First-principles data

InAlGa2O6 (Cm) by PBE (remark: doubtful: it includes the strain energy of another functional's geometry) => energy of mixing from InGa3O6 and InAl3O6 in the Cm structure 6.328 meV/atom
InAl2GaO6 (Cm) by LDA (remark: doubtful: it includes the strain energy of another functional's geometry) => energy of mixing from InGa3O6 and InAl3O6 in the Cm structure 4.872 meV/atom